Computed values

- Ge6SSe3Te2 (space group P3m1, No. 156), S_Se⁰ (site 2 of 3), 36-atom supercell: GW (G0W0@PBE) calculated widest gap near the Fermi level 0.507 eV, calculated gap between filled and empty levels 0.507 eV
- ScInZnSe3 (space group P21/m), neutral Se vacancy (next to 1 Sc and 3 Zn), 24-atom cell: DD-RSH-CAM calculated widest gap near the Fermi level 1.937 eV, calculated gap between filled and empty levels 1.937 eV